First-principles data

Formula	Space group	Method	Result
Zr₂CoNiSb₂ (zirconium cobalt nickel antimonide)	I4̄2d, tetragonal	MACE-MPA-0 (machine-learned potential)	elastic stiffness constant C44 82.38 GPa; Poisson's ratio (Voigt–Reuss–Hill average) 0.271; polycrystalline longitudinal sound velocity 5.973 km s⁻¹; isotropic aggregate V_S 3.349 km s⁻¹; θ_D from elastic constants 417.6 K
intermetallic BaIn₄Bi₂	P4₂/mnm, tetragonal	PET-MAD-S 1.6 (machine-learned potential)	elastic stiffness constant C44 1.91 GPa; Poisson's ratio (Voigt–Reuss–Hill average) 0.435; polycrystalline longitudinal sound velocity 2.188 km s⁻¹; isotropic aggregate V_S 0.741 km s⁻¹; θ_D from elastic constants 79.00 K
Ba₃Fe₂SnO₉ (barium iron tin oxide)	P3̄m1, trigonal	DFT (PBEsol)	elastic stiffness constant C44 83.84 GPa; maximum zone-centre phonon frequency ω_max of the modelled cell 679.2 cm^-1; largest on-site spin moment 3.074 μ_B; Poisson's ratio (Voigt–Reuss–Hill average) 0.253; polycrystalline longitudinal sound velocity 6.315 km s⁻¹; isotropic aggregate V_S 3.630 km s⁻¹
MgRuAs	P-62m	PET-MAD-S 1.6 (machine-learned potential)	elastic stiffness constant C44 66.56 GPa; Poisson's ratio (Voigt–Reuss–Hill average) 0.255; polycrystalline longitudinal sound velocity 5.642 km s⁻¹; isotropic aggregate V_S 3.238 km s⁻¹; θ_D from elastic constants 428.6 K
MoNiAs (molybdenum nickel arsenide)	P6̄2m, hexagonal	PET-OMat-S (machine-learned potential)	elastic stiffness constant C44 81.16 GPa; Poisson's ratio (Voigt–Reuss–Hill average) 0.333; polycrystalline longitudinal sound velocity 5.602 km s⁻¹; isotropic aggregate V_S 2.802 km s⁻¹; θ_D from elastic constants 391.4 K
intermetallic RhCoNiAl₃	P4mm, tetragonal	MACE-MPA-0 (machine-learned potential)	elastic stiffness constant C44 117.0 GPa; Poisson's ratio (Voigt–Reuss–Hill average) 0.283; polycrystalline longitudinal sound velocity 6.805 km s⁻¹; isotropic aggregate V_S 3.741 km s⁻¹; θ_D from elastic constants 536.7 K
MgAg₂GeO₄	I4̄, tetragonal	SevenNet-0 (machine-learned potential)	elastic stiffness constant C44 9.64 GPa; Poisson's ratio (Voigt–Reuss–Hill average) 0.449
intermetallic Ba₄Mg₃	I4/mmm, tetragonal	MACE-MPA-0 (machine-learned potential)	elastic stiffness constant C44 10.60 GPa; Poisson's ratio (Voigt–Reuss–Hill average) 0.266; polycrystalline longitudinal sound velocity 2.827 km s⁻¹; isotropic aggregate V_S 1.596 km s⁻¹; θ_D from elastic constants 149.6 K
intermetallic Ti₃CuPt₂	P4/mmm, tetragonal	PET-OMAD-S (machine-learned potential)	elastic stiffness constant C44 89.09 GPa; Poisson's ratio (Voigt–Reuss–Hill average) 0.325; polycrystalline longitudinal sound velocity 4.744 km s⁻¹; isotropic aggregate V_S 2.417 km s⁻¹; θ_D from elastic constants 330.1 K
Rb₂PdH₄ (rubidium palladium hydride)	I4/mmm, tetragonal	DFT (PBEsol)	elastic stiffness constant C44 6.49 GPa; Poisson's ratio (Voigt–Reuss–Hill average) 0.298; polycrystalline longitudinal sound velocity 2.678 km s⁻¹; isotropic aggregate V_S 1.436 km s⁻¹; θ_D from elastic constants 174.0 K
NiPdGe (nickel palladium germanide)	P6̄2m, hexagonal	MACE-MPA-0 (machine-learned potential)	elastic stiffness constant C44 57.79 GPa; maximum zone-centre phonon frequency ω_max of the modelled cell 242.0 cm^-1; mixing enthalpy with respect to P6̄2m Pd₂Ge and P6̄2m Ni₂Ge 88.77 meV atom⁻¹; Poisson's ratio (Voigt–Reuss–Hill average) 0.409; polycrystalline longitudinal sound velocity 4.407 km s⁻¹; isotropic aggregate V_S 1.727 km s⁻¹
ZrCrB (zirconium chromium boride)	P4/nmm, tetragonal	SevenNet-0 (machine-learned potential)	elastic stiffness constant C44 49.61 GPa; Poisson's ratio (Voigt–Reuss–Hill average) 0.348
TaNbN₂ (tantalum niobium nitride)	P6̄m2, hexagonal	MACE-MPA-0 (machine-learned potential)	elastic stiffness constant C44 124.2 GPa; Poisson's ratio (Voigt–Reuss–Hill average) 0.311; polycrystalline longitudinal sound velocity 7.444 km s⁻¹; isotropic aggregate V_S 3.898 km s⁻¹; θ_D from elastic constants 585.2 K
intermetallic Co₄Pd₅Ni₄	I4/m, tetragonal	PET-OMat-S (machine-learned potential)	elastic stiffness constant C44 104.4 GPa; maximum zone-centre phonon frequency ω_max of the modelled cell 248.7 cm^-1; Poisson's ratio (Voigt–Reuss–Hill average) 0.318; polycrystalline longitudinal sound velocity 5.094 km s⁻¹; isotropic aggregate V_S 2.633 km s⁻¹; θ_D from elastic constants 376.2 K
In₂Ga₃PSb₄	R3m, rhombohedral	DFT (PBEsol)	elastic stiffness constant C44 22.88 GPa; Poisson's ratio (Voigt–Reuss–Hill average) 0.284; empirical Vickers hardness estimate 3.771 GPa; polycrystalline longitudinal sound velocity 3.902 km s⁻¹; isotropic aggregate V_S 2.141 km s⁻¹; θ_D from elastic constants 230.9 K
CmCl₃	P6₃/m, hexagonal	DFT (PBEsol)	elastic stiffness constant C44 33.06 GPa; largest on-site spin moment 6.731 μ_B; Poisson's ratio (Voigt–Reuss–Hill average) 0.270; polycrystalline longitudinal sound velocity 3.331 km s⁻¹; isotropic aggregate V_S 1.869 km s⁻¹; θ_D from elastic constants 215.1 K
CaLaCo₄Ge₄ (calcium lanthanum cobalt germanide)	P4/mmm, tetragonal	PET-OMat-S (machine-learned potential)	elastic stiffness constant C44 67.02 GPa; Poisson's ratio (Voigt–Reuss–Hill average) 0.261; polycrystalline longitudinal sound velocity 4.990 km s⁻¹; isotropic aggregate V_S 2.838 km s⁻¹; θ_D from elastic constants 366.2 K
KNaLiLaI₆	R3, rhombohedral	DFT (PBEsol)	elastic stiffness constant C44 4.97 GPa; maximum zone-centre phonon frequency ω_max of the modelled cell 198.5 cm^-1; mixing enthalpy with respect to R3 KNa₂LaI₆ and R3 KLi₂LaI₆ -0.823 meV atom⁻¹; Poisson's ratio (Voigt–Reuss–Hill average) 0.348; polycrystalline longitudinal sound velocity 2.211 km s⁻¹; isotropic aggregate V_S 1.068 km s⁻¹
RbCdSbBr₆	P312, trigonal	PET-OMat-S (machine-learned potential)	elastic stiffness constant C44 3.96 GPa; Poisson's ratio (Voigt–Reuss–Hill average) 0.333; polycrystalline longitudinal sound velocity 2.099 km s⁻¹; isotropic aggregate V_S 1.051 km s⁻¹; θ_D from elastic constants 102.6 K
RbK₂NbO₄ (rubidium potassium niobium oxide)	I4̄2m, tetragonal	SevenNet-l3i5 (machine-learned potential)	elastic stiffness constant C44 15.17 GPa; Poisson's ratio (Voigt–Reuss–Hill average) 0.374; polycrystalline longitudinal sound velocity 3.950 km s⁻¹; isotropic aggregate V_S 1.774 km s⁻¹; θ_D from elastic constants 209.5 K
TiWNiCu	P4mm	PET-OMat-S (machine-learned potential)	elastic stiffness constant C44 101.4 GPa; Poisson's ratio (Voigt–Reuss–Hill average) 0.335
BaBi₂O₄ (barium bismuth oxide)	R3̄m, rhombohedral	SevenNet-0+D3(BJ) (machine-learned potential)	elastic stiffness constant C44 1.05 GPa; Poisson's ratio (Voigt–Reuss–Hill average) 0.441
BaPd4Ge4	I4/m	MACE-MPA-0 (machine-learned potential)	elastic stiffness constant C44 17.07 GPa; Poisson's ratio (Voigt–Reuss–Hill average) 0.413; polycrystalline longitudinal sound velocity 3.546 km s⁻¹; isotropic aggregate V_S 1.366 km s⁻¹; θ_D from elastic constants 169.6 K
intermetallic CrRu₂Zn	P4/mmm, tetragonal	MACE-MPA-0 (machine-learned potential)	elastic stiffness constant C44 128.9 GPa; Poisson's ratio (Voigt–Reuss–Hill average) 0.310